Calculated properties

ordered W0.5Mo0.5S2 (R3m, rhombohedral), vanadium atom occupying a Mo lattice site, 1 in 4 by PBE (remark: doubtful: it includes the strain energy of another functional's geometry) => substitution energy 0.1 eV
(11-20)-oriented ordered Zn0.5Hg0.5Se0.5Te0.5 surface (R3m, rhombohedral), 8.6 Å film by r2SCAN => computed band-gap energy 1.4 eV
ordered AlP0.25As0.75 (Pmm2, orthorhombic), neutral As_P, 32-atom cell, from the pure elements by LDA (remark: doubtful: it includes the strain energy of another functional's geometry) => E_f 0.2 eV
rutile (titanium dioxide), (110) surface plane, 9.7 Å film by SevenNet-l3i5+D3(BJ) (machine-learned potential) => surface energy 1.1 J/m² [expt.: TiO2 (rutile, P42/mnm): mean surface energy 2.2 J/m² (anhydrous surface)]